First-principles data

| Formula | Space group | Case | Theory | Density of states within about 0.2 eV of the Fermi level [states/eV per atom] | Energy relative to the unstrained cell [meV/atom] | Mean in-plane stress, positive in tension [GPa] |
|---|---|---|---|---|---|---|
| Cu2HgGeS2Te2 | Fmm2 | +1.6% equibiaxial strain in (010), other strain components zero | GGA-PBEsol | 0.144 | 5.140 | 2.086 |